First-principles data

At the ωB97X-D3(BJ) level, gaseous HfCp(OH)3⁻ (doublet, anion of: (cyclopentadienyl)trihydroxohafnium) (remark: the ion is at best metastable) shows a zero-point energy of 3.342 eV.